Computed values

lone HF molecule on free-standing 2D 1H-MoS<sub>2</sub> with one S vacancy in the top plane and one in the bottom plane, as close as possible, dissociated, chemisorbed by rev-vdW-DF2 on r²SCAN+rVV10 geometries (remark: one such state, which may not be the lowest) -> total spin magnetic moment 2 μB
(0001) face of β-Si<sub>3</sub>N<sub>4</sub> carrying 6.0 NH<sub>2</sub> and 6.0 NH groups per nm², with 2.7 HCl per nm² added, one impact of a neutral 50 eV Ar atom, incident along the normal, on a line that passes 1.67 Å from Cl 1.9 Å above the top and 1.51 Å from H 0.5 Å above the top, slab at 0 K, depths below the host's highest atom, negative above it by r²SCAN molecular dynamics (remark: one trajectory, not a mean) -> nearest-neighbor distance of the projectile at t = 26.7 fs 2.05 Å, nearest-neighbor distance of the projectile at t = 31.2 fs 1.98 Å, nearest-neighbor distance of the projectile at t = 42.1 fs 1.75 Å, nearest-neighbor distance of the projectile at t = 62.7 fs 1.84 Å, nearest-neighbor distance of the projectile at t = 146.9 fs 2.41 Å, nearest-neighbor distance of the projectile at t = 268.5 fs 2.37 Å
fluorinated m-HfO<sub>2</sub>(-111) at a coverage of 18.3 F atoms nm⁻², C atom (bonded to 3 H and N; C-N 1.45 Å; one of 9 alike) of intact adsorbed Ta(NMe2)5, adsorbed at a surface density of 0.76 × 10¹⁴ per cm² by r²SCAN on r²SCAN+rVV10 geometries (remark: the surface is metastable, as it has a lower form; a bond of the surface opens) -> C Bader charge (ground state) 0.33 e, C Bader charge (core-hole state, incl. hole charge) -0.75 e, screening electrons gained by the adsorbate with the core hole (Bader count, which overstates charge transfer) 0.09, spread of the C 1s initial-state shifts across like atoms (highest minus lowest) 1.26 eV
single-layer SnS-type Si<sub>2</sub>STe with upper Si/S and lower Si/Te atoms, undistorted form, cell fixed to the polar phase by LDA (remark: not checked against measurements; the gap closes away from the polar form, so it's sensitive to the k-mesh; the gap closes, so it's sensitive to the k-mesh) -> energy referenced to the polar state 194.72 meV per 4-atom cell
B1 MgO, Ti<sub>Mg</sub>-N<sub>O</sub> associate, charge 0, spin 1/2, about C4v symmetry, nucleus: Ti with 1 N at 1.89 Å and 5 O at 2.13 to 2.20 Å, part of the defect and with the most spin by r²SCAN on HSE06 geometries -> net spin within the atom's Voronoi cell 0.898 electrons
aqueous cleavage of the Ge-O bond of Ge(GeH3)3-OH (a cluster model of germanium) by HF2⁻, with 3 extra explicit water molecules and 1 M etchant, via an associative route by ωB97M-V/SMD//B3LYP-D4 (remark: this method missed its lab check) -> Gibbs energy of activation at 25 °C taken as the largest increase from the reactants or any preceding minimum 41.0 kJ/mol, per-bond log10 TST rate (rate in s⁻¹) for 1 M etchant at T = 25 °C 5.6, log_10 of the second-order transition-state theory rate constant per bond in M⁻¹ s⁻¹ (25 °C, dilute limit) 5.6
rutile TiO2 (P42/mnm), Mg on Ti's site next to a vacancy of O, charge +1, spin 1/2, about C1 symmetry, nucleus: O with 3 Ti at 1.92 to 2.10 Å, 2.59 Å from the atom with the most spin by PBEsol on HSE06 geometries (remark: this charge is never the stable one) -> a<sub>iso</sub>(¹⁷O) -6.50 MHz, anisotropic ¹⁷O hyperfine coupling constant b (A∥ = a + 2b) -10.4 MHz, net spin within the atom's Voronoi cell 0.066 electrons
TiO<sub>2</sub>-terminated (001) surface of tetragonal SrTiO<sub>3</sub>, bare before adsorbing 14.9 HCl per nm², periodic surface cell, 1.21 nm² in area by r²SCAN+rVV10 (remark: a rebuilt layer, which a real surface needn't reach) -> back-bond scission count per cell 56